DFT results

Task: estimate the rev-vdW-DF2 result for the reaction RuOF4(g) + 1/2 chd(g) → Ru(s) + 1/3 C6H6(g) + CF2O(g) + 2 HF(g) (chd: 1,3-cyclohexadiene) (remark: this method missed its lab check, putting depositions too far uphill).
Answer: electronic reaction energy -3.12 eV, reaction free energy with each gas at 1 bar (200 °C) -4.36 eV, reaction free energy with each gas at 1 bar (300 °C) -4.61 eV and reaction free energy with each gas at 1 bar (400 °C) -4.85 eV

Task: estimate the r2SCAN+rVV10//rev-vdW-DF2 result for the reaction MoCl5(g) + 5/2 H2(g) → Mo(s) + 5 HCl(g) (remark: this method missed its lab check, putting depositions too far uphill).
Answer: electronic reaction energy 0.77 eV, reaction free energy with each gas at 1 bar (200 °C) -0.23 eV, reaction free energy with each gas at 1 bar (300 °C) -0.45 eV and reaction free energy with each gas at 1 bar (400 °C) -0.65 eV